Calculated properties

When the Ru(Si) defect in 4H-carborundum (4H structure, h site of the Si sublattice, charge-neutral defect) is calculated with DFT-PBEsol (remark: from a small supercell, whose images affect the defect strongly), the on-site force constant of Ru along the softest direction is 19.8 eV/Å², the on-site force constant of Ru along the intermediate principal axis is 19.8 eV/Å² and the on-site force constant of Ru along the stiffest direction is 20.6 eV/Å².